r²SCAN predicts that hafnium titanium selenide (HfTiSe4) in P2_1/c, No. 14 (at 6 gigapascals) has a calculated band gap of 0.00 eV.
MACE-MPA-0 (machine-learned potential) gives HfZr2Ni3Al3 in Amm2 (+4.5% biaxial strain in the (001) plane, other dimensions held) an energy relative to the unstrained cell of 54.29 meV/atom and a mean in-plane stress, positive in tension of 10.80 GPa.
GGA-PBE gives zirconium tantalum germanide (ZrTaGe2) in Pmm2, No. 25 (at 10 gigapascals) a calculated band gap of 0.00 eV.
RPBE predicts that a 2D sheet of tantalum molybdenum oxide (TaMoO4) has a work function of 7.47 eV.
GGA-PBEsol gives CdSnSiGeO7 in P1 (-1.2% uniaxial strain along [010]) a volume of 12.5 Å³/atom.
PET-OMat-S (machine-learned potential) gives the Ti-W compound TiW3 in C2/m, No. 12 (uniaxially strained by -1% along [010]) a volume of 16.1 Å³/atom.
MACE-MPA-0 (machine-learned potential) gives SrHfRu2Si2 in P4mm a lowest optical phonon at the zone centre (negative if imaginary) of 68.72 cm⁻¹.
HSE06@PBE gives strontium hafnium tin oxide (Sr2HfSnO6) in C2/m, No. 12 (at 8 gigapascals) a calculated band gap of 6.45 eV.
GGA-PBE predicts that tantalum iron lead silicide (TaFePb2Si2) in C2/m, No. 12 has a magnetic moment of 0.36 μB/atom.
GGA-PBEsol gives Li4NH (lithium nitride hydride) in I4_1/a, No. 88 a static dielectric constant of 11.8.
vdW-DF-cx predicts that HfZr2Ti2N5 in R3m (-0.75% biaxial strain in the (0001) plane) has a density of states within about 0.2 eV of the Fermi level of 0.362 states/eV per atom.
GGA-PBEsol gives Fe3Co2Ni7 in Amm2 a formation energy of -0.06 eV/atom.
GGA-PBE gives the Ti-Ta-Al compound Ti2TaAl5 in Pmm2, No. 25 a density of states within about 0.2 eV of the Fermi level of 0.467 states/eV per atom.
PET-MAD-S 1.6 (machine-learned potential) gives Cu2NiO3 in P42/mmc an elastic constant C44 of 18.25 GPa.
r²SCAN predicts that calcium strontium hafnium oxide (CaSrHf2O6) in P4/mmm, No. 123 has a calculated band gap of 4.31 eV.
MACE-MPA-0 (machine-learned potential) predicts that CoNi3Si8 in Cmmm (-0.5% biaxial strain in the (001) plane) has a volume of 13.2 Å³/atom.
PW91 gives wurtzite AlSb in P63mc an elastic constant C33 of 107.0 GPa and an elastic constant C44 of 23.29 GPa.
GGA-PBEsol predicts that nickel titanium tin oxide (Ni4TiSnO8) in F-43m, No. 216 (remark: not the ground state) has a formation energy of -1.35 eV/atom.
r²SCAN predicts that full-Heusler MnNi2Ge (at 3 gigapascals) has a density of states within about 0.2 eV of the Fermi level of 0.530 states/eV per atom, a mean Fermi velocity of 5.062 10⁵ m/s, a spin polarisation near the Fermi level of -22.37 % and a largest spin moment on one atom of 3.640 μB.
PET-MAD-S 1.6 (machine-learned potential) gives NbMoCN in P3m1 a volume of 10.5 Å³/atom.
LDA predicts that gallium aluminum antimonide (Ga2Al3Sb5) in Imm2, No. 44 has a hole mass (harmonic mean over directions) of 0.103 m_e.
PW91 predicts that the Ni-Ga-Al compound Ni6GaAl in P4/mmm, No. 123 (at 1.5 gigapascals) has a density of states within about 0.2 eV of the Fermi level of 0.847 states/eV per atom, a spin polarisation near the Fermi level of -42.08 % and a largest spin moment on one atom of 0.268 μB.
GFN1-xTB (tight binding) predicts that α-gallium(III) nitride (under biaxial strain of +1.5% in the (0001) plane) has an energy relative to the unstrained cell of 3.788 meV/atom and a mean in-plane stress, positive in tension of 3.046 GPa.
r²SCAN gives lead strontium hafnium oxide (PbSrHf2O6) in P-6m2, No. 187 a formation energy of -2.82 eV/atom.